formula  system  functional  remark  result
Si(100) 2×1 with both atoms of every dimer bearing one Br  etch step (*Si)2(*SiBr)SiBr + HBr(g) → (*Si)(*SiBr)SiBr2 + *SiH (HBr breaking the Si-Si back bond), 1.18 nm² slab cell  RPBE//r2SCAN+rVV10  r2SCAN+rVV10 missed its lab check on barriers; a higher saddle may lie on the way; other bonds change too  intrinsic activation energy (relative to the adsorbed reactant) 2.77 eV; energy of the TS referenced to the separated reactants 2.86 eV; max_(i<j) (E_j − E_i) along the reaction path 2.86 eV
amorphous SiO₂ with a methylated surface, used as a model of SiOCH, having 2.8 Si-CH₃ and 1.4 OH per square nanometer  reaction O-H* + Hf(MeCp)2Me(OMe) → O-Hf(MeCp)2Me* + MeOH (Hf(MeCp)2Me(OMe) = methoxo(methyl)bis(methylcyclopentadienyl)hafnium), in-plane cell area 1.45 nm²  r2SCAN+rVV10  this method missed its lab check on barriers; one patch of a glass that a learned potential made; the slab may have a lower form  E_a from the adsorbed state 0.54 eV; transition-state energy referenced to the reactants at infinite separation -0.54 eV